Simulation summary

- tetragonal ZrZn₂In in #123: DFT-r2SCAN quadrupole coupling size (Zn) 15.2 MHz, highest NQR line (Zn) 4.54 MHz, field gradient Vzz (In) 15.2 ×10²¹ V/m², field gradient's asymmetry (In) 0.00, quadrupole coupling size (In) 283 MHz, highest NQR line (In) 47.2 MHz